Calculated properties

1. 4H-silicon carbide, Hᵢ–Cᵢ, N↑ − N↓ equivalent to 1 μB at q = 0 and 0 μB at q = -1, higher-lying local minimum at q = -1: HISS (remark: such values missed their lab check) relaxation energy in charge state 0, from the equilibrium geometry of charge state -1 0.40 eV, Huang–Rhys S of the final charge state 0 after a vertical transition at the geometry of charge state -1 4.5, effective vibrational energy ħΩ of the charge 0 state along the 0/-1 configuration coordinate 81 meV, relaxation energy in charge state -1, from the equilibrium geometry of charge state 0 0.37 eV, Huang–Rhys S of the final charge state -1 after a vertical transition at the geometry of charge state 0 4.3, effective vibrational energy ħΩ of the charge -1 state along the 0/-1 configuration coordinate 81 meV